Calculated properties

formula; symmetry; system; theory; remark; specific surface energy [J/m^2]
Ga16MoSi15O48; P312, trigonal; (0 1 0) facet; r²SCAN; -; 1.22
YMgCu10; R3m, rhombohedral; (11-20) facet; r²SCAN; -; 1.50
Ba5Ag2Au2; Cmce; (001) surface; r²SCAN; -; 0.45
ZrWTc2; Fm-3m, cubic; (2 1 1) facet; r²SCAN; -; 3.01
CeZnGeO; P4/nmm, tetragonal; (1 0 1) facet; r²SCAN; -; 1.08
NaTaN2; I-42d, tetragonal; (1 1 2) facet; r²SCAN; may be polar; 1.71
η6-Cu5Sn4; -; (1 1 -2) facet; r²SCAN; -; 0.89
HoAuPb; F-43m; (331) surface; r²SCAN; -; 1.22
La3PtI3; I4132, cubic; (3 2 1) facet; r2SCAN+rVV10; -; 0.59
Ga4GeAs2Se; I-42m, tetragonal; (1 0 1) facet; r2SCAN+rVV10; -; 0.92
PbSn7; P-43m, cubic; (2 2 1) facet; r²SCAN; -; 0.64
RaIn2P2; P63/mmc, hexagonal; (10-11) facet; r²SCAN; -; 0.66